First-principles data

We ran MACE-MPA-0 (machine-learned potential) on Hf<sub>2</sub>Zr<sub>2</sub>SnO<sub>10</sub> [R-3m] and found that its heat of formation is -3.2 eV per atom.